CaO2 in Cmcm by HSE06+BSE -> binding energy of the first direct exciton 2.707 eV
K₄Ca₂Cd₂Bi₃Sb in Fmm2 by LDA -> average electron effective mass 0.07 m0